Computed values

With HSE, we obtain for Zn₄SnSb (space group #123) an elastic modulus C11 of 51.19 GPa, an elastic modulus C12 of 74.02 GPa, an elastic modulus C13 of 42.19 GPa, an elastic modulus C33 of 61.98 GPa and an elastic modulus C44 of 27.21 GPa.
Calculations on SbGa₄As₅ (space group #160) with PET-OMat-S (machine-learned potential) yield an elastic modulus C11 of 74.57 GPa, an elastic modulus C12 of 43.28 GPa, an elastic modulus C13 of 26.09 GPa, an elastic modulus C33 of 90.36 GPa and an elastic modulus C44 of -74.04 GPa.
With GGA-PBEsol, we obtain for Au2TiF6 (space group P-31m) (remark: doubtful: the cell is unstable against strain in DFT) an elastic modulus C11 of 65.26 GPa, an elastic modulus C12 of 58.57 GPa, an elastic modulus C13 of 72.89 GPa, an elastic modulus C33 of 180.9 GPa and an elastic modulus C44 of -36.21 GPa.
Calculations on W₂RuNi (space group #139) with SevenNet-l3i5 (machine-learned potential) yield an elastic modulus C11 of 287.6 GPa, an elastic modulus C12 of 297.1 GPa, an elastic modulus C13 of 247.2 GPa, an elastic modulus C33 of 340.9 GPa and an elastic modulus C44 of 143.8 GPa.
Calculations on Pd₂Cu₂Sn (space group #107) with MACE-MPA-0 (machine-learned potential) yield an elastic modulus C11 of 119.8 GPa, an elastic modulus C12 of 122.0 GPa, an elastic modulus C13 of 99.66 GPa, an elastic modulus C33 of 198.3 GPa and an elastic modulus C44 of 43.63 GPa.
With WC, we obtain for CdZn3Se3Te (space group P3m1) an elastic modulus C11 of 80.62 GPa, an elastic modulus C12 of 48.02 GPa, an elastic modulus C13 of 41.59 GPa and an elastic modulus C33 of 108.7 GPa.
With rVV10, we obtain for Cu2MoBr6 (space group R-3) (remark: doubtful) an elastic modulus C11 of 40.56 GPa, an elastic modulus C12 of 45.67 GPa, an elastic modulus C13 of 14.82 GPa, an elastic modulus C33 of 32.89 GPa and an elastic modulus C44 of 5.30 GPa.
With GGA-PBEsol, we obtain for CaAl₃ (space group #225) an elastic modulus C11 of 47.45 GPa, an elastic modulus C12 of 52.63 GPa and an elastic modulus C44 of 21.68 GPa.
With r²SCAN, we obtain for Zr₃NiIn₂ (space group #164) (remark: doubtful: the cell is unstable against strain in DFT) an elastic modulus C11 of 123.2 GPa, an elastic modulus C12 of 116.3 GPa, an elastic modulus C13 of 89.40 GPa, an elastic modulus C33 of 156.4 GPa and an elastic modulus C44 of 1.98 GPa.
With SevenNet-l3i5 (machine-learned potential), we obtain for Ni4Ga3Ge (space group P4/mmm) (remark: doubtful: it relaxed to a cell whose proportions differ from the given one's by over 8%) an elastic modulus C11 of 137.4 GPa, an elastic modulus C12 of 160.2 GPa, an elastic modulus C13 of 139.8 GPa, an elastic modulus C33 of 181.2 GPa and an elastic modulus C44 of 37.90 GPa.
With MACE-MPA-0 (machine-learned potential), we obtain for TlNbO₃ (space group #160) an elastic modulus C11 of 159.1 GPa, an elastic modulus C12 of 78.75 GPa, an elastic modulus C13 of 49.23 GPa, an elastic modulus C33 of 156.0 GPa and an elastic modulus C44 of 5.00 GPa.
Calculations on K3NaS2 (space group P-4m2) with SevenNet-0 (machine-learned potential) yield an elastic modulus C11 of 29.40 GPa, an elastic modulus C12 of 21.00 GPa, an elastic modulus C13 of 12.80 GPa, an elastic modulus C33 of 35.09 GPa and an elastic modulus C44 of -1.27 GPa.